Computed values

We ran r2SCAN+rVV10 with HSE06 band edges on Zn-site Al in HgZn2Se3 (#9) (site 4a at 0.0 0.42 0.0) and found that its (+/0) thermodynamic transition level above the valence band edge is 1.43 eV and its (+/0) thermodynamic transition level below the conduction band edge is 0.01 eV.

We ran DD-RSH-CAM on the Sn self-interstitial in Ruddlesden-Popper dibarium stannate (#139) and found that its (4+/2+) thermodynamic transition level above the valence band edge is 2.74 eV, its (4+/2+) thermodynamic transition level below the conduction band edge is 2.99 eV, its (-/2-) thermodynamic transition level above the valence band edge is 4.85 eV and its (-/2-) thermodynamic transition level below the conduction band edge is 0.88 eV.

When O-site S paired with O-site F in monoclinic hafnium dioxide (#14) is calculated with PBE0 (remark: a level of F_O–S_O may be missing), the (3+/+) thermodynamic transition level above the valence band edge is 2.20 eV and the (+/-) thermodynamic transition level above the valence band edge is 5.74 eV.

We ran HSE06 on the O self-interstitial in scheelite-type calcium selenate and found that its (2+/+) thermodynamic transition level above the valence band edge is 1.44 eV, its (2+/+) thermodynamic transition level below the conduction band edge is 4.34 eV, its (+/0) thermodynamic transition level above the valence band edge is 1.84 eV, its (+/0) thermodynamic transition level below the conduction band edge is 3.94 eV, its (0/2-) thermodynamic transition level above the valence band edge is 3.85 eV and its (0/2-) thermodynamic transition level below the conduction band edge is 1.93 eV.

When Cd-site Li in Cu2CdGeSeS3 (#8) is calculated with HSE06, the (0/-) thermodynamic transition level above the valence band edge is 0.07 eV and the (0/-) thermodynamic transition level below the conduction band edge is 1.34 eV.

When Ga-site Pt in gallium monoarsenide (GaAs) is calculated with DD-RSH-CAM, the (+/0) thermodynamic transition level above the valence band edge is 0.49 eV, the (+/0) thermodynamic transition level below the conduction band edge is 1.04 eV, the (0/-) thermodynamic transition level above the valence band edge is 0.79 eV, the (0/-) thermodynamic transition level below the conduction band edge is 0.74 eV, the (-/2-) thermodynamic transition level above the valence band edge is 1.28 eV and the (-/2-) thermodynamic transition level below the conduction band edge is 0.24 eV.

We ran HSE06 on the O vacancy in Mg3ZnO4 (#8) (site 2a at 0.3 0 0.3) (remark: further charges may be stable) and found that its (2+/+) thermodynamic transition level above the valence band edge is 2.22 eV, its (2+/+) thermodynamic transition level below the conduction band edge is 2.10 eV, its (+/0) thermodynamic transition level above the valence band edge is 2.32 eV and its (+/0) thermodynamic transition level below the conduction band edge is 2.00 eV.

We ran PBE0 on C on O's site next to La on Zr's site in monoclinic ZrO2 (P21/c) and found that its (3+/0) thermodynamic transition level above the valence band edge is 3.39 eV, its (0/-) thermodynamic transition level above the valence band edge is 3.64 eV and its (-/3-) thermodynamic transition level above the valence band edge is 4.02 eV.